Simulation summary

* SrZrCu2Zn2 (space group P-3m1): DFT-HSE06 mean atomic volume 20 Å³/atom
* CaMgZn2Al (space group I-4m2): rVV10 mean atomic volume 21 Å³/atom